DFT results

Formula	Symmetry	Theory	DMC atomization energy per atom [eV atom⁻¹]
Ag3HSe2O8	P-1, triclinic	diffusion Monte Carlo on cohesion (with LDA's fixed nodes)	3.23